Sr2PdO8H8 (P21/c) was studied in r²SCAN, where its nearest neighbours (O–H) equals 0.97 Å, its nearest neighbours (Pd–O) equals 2.00 Å and its nearest neighbours (Sr–O) equals 2.49 Å. Within r2SCAN+rVV10, GeOF2 (P21) is found to have a nearest neighbours (Ge–F) of 1.70 Å and a nearest neighbours (Ge–O) of 1.73 Å. Within r²SCAN, Rb2PaP2O8 (P-3) is found to have a nearest neighbours (P–O) of 1.51 Å, a nearest neighbours (Pa–O) of 2.27 Å and a nearest neighbours (Rb–O) of 2.79 Å. C13H17Cl2N5O2Pt (P-1) was studied in r2SCAN+rVV10, where its nearest neighbours (H–Cl) equals 2.05 Å and its nearest neighbours (Pt–Cl) equals 2.30 Å. Within r2SCAN+U, IrCu6O8Cl (Fm-3m) is found to have a nearest neighbours (Cu–O) of 1.92 Å, a nearest neighbours (Ir–O) of 2.11 Å and a nearest neighbours (Cu–Cl) of 3.20 Å. Within r²SCAN, Mg16GaAl12 (I-43m) is found to have a nearest neighbours (Al–Al) of 2.70 Å, a nearest neighbours (Mg–Al) of 2.89 Å and a nearest neighbours (Mg–Ga) of 3.01 Å. AgV2P3O12 (R-3c) was studied in r2SCAN+U, where its nearest neighbours (P–O) equals 1.53 Å, its nearest neighbours (V–O) equals 1.89 Å and its nearest neighbours (Ag–O) equals 2.48 Å. C6H3N5 (P21/c) was studied in r2SCAN+rVV10, where its nearest neighbours (C–H) equals 1.08 Å, its nearest neighbours (C–N) equals 1.16 Å, its nearest neighbours (N–N) equals 1.30 Å and its nearest neighbours (C–C) equals 1.37 Å. Within r²SCAN, IrRh2Mg (Cmmm) is found to have a nearest neighbours (Mg–Rh) of 2.71 Å and a nearest neighbours (Rh–Ir) of 2.71 Å. MgSnSiO5 (C2/c) was studied in r²SCAN, where its nearest neighbours (Si–O) equals 1.63 Å, its nearest neighbours (Mg–O) equals 1.98 Å and its nearest neighbours (Sn–O) equals 2.00 Å. Within r2SCAN+rVV10, LaCsI4 (Cmc21) is found to have a nearest neighbours (La–I) of 3.04 Å and a nearest neighbours (Cs–I) of 3.85 Å. KN2H6I (C2/c) was studied in r2SCAN+rVV10, where its nearest neighbours (N–H) equals 1.02 Å, its nearest neighbours (K–N) equals 2.88 Å and its nearest neighbours (H–I) equals 2.93 Å. Within r²SCAN, CsRbTcO4 (P21/m) is found to have a nearest neighbours (Tc–O) of 1.76 Å, a nearest neighbours (Rb–O) of 2.84 Å and a nearest neighbours (Cs–O) of 3.13 Å. AgIrLa3 (P-1) was studied in r²SCAN, where its nearest neighbours (La–Ir) equals 2.80 Å and its nearest neighbours (Ag–Ag) equals 2.95 Å. Within r²SCAN, Ag2Ba6P (P21/c) is found to have a nearest neighbours (Ba–P) of 3.12 Å and a nearest neighbours (Ba–Ag) of 3.43 Å. ZrInS2 (P-3m1) was studied in r²SCAN, where its nearest neighbours (Zr–S) equals 2.58 Å and its nearest neighbours (In–S) equals 3.35 Å. PtMo2Hf3 (P-3m1) was studied in r²SCAN, where its nearest neighbours (Hf–Mo) equals 2.80 Å and its nearest neighbours (Hf–Pt) equals 2.84 Å. Within r2SCAN+rVV10, KNbCl6 (C2/c) is found to have a nearest neighbours (Nb–Cl) of 2.36 Å and a nearest neighbours (K–Cl) of 3.42 Å. Rb5AgAs2 (P63/mmc) was studied in r2SCAN+rVV10, where its nearest neighbours (Ag–As) equals 2.51 Å, its nearest neighbours (Rb–As) equals 3.43 Å and its nearest neighbours (Rb–Ag) equals 3.44 Å. Within r²SCAN, VSrN2 (P21/c) is found to have a nearest neighbours (V–N) of 1.81 Å and a nearest neighbours (Sr–N) of 2.55 Å. U2PaLiS4 (P2/m) was studied in r²SCAN, where its nearest neighbours (Li–S) equals 2.69 Å, its nearest neighbours (Pa–S) equals 2.75 Å and its nearest neighbours (U–S) equals 2.78 Å. Within r2SCAN+rVV10, PaRa2As3 (C2/m) is found to have a nearest neighbours (Pa–As) of 2.90 Å and a nearest neighbours (Ra–As) of 3.23 Å. CsLiMoO4 (P63) was studied in r²SCAN, where its nearest neighbours (Mo–O) equals 1.77 Å, its nearest neighbours (Li–O) equals 1.94 Å and its nearest neighbours (Cs–O) equals 3.09 Å. Within r2SCAN+U+rVV10, TiInI4 (C2/m) is found to have a nearest neighbours (Ti–I) of 2.78 Å and a nearest neighbours (In–I) of 3.33 Å.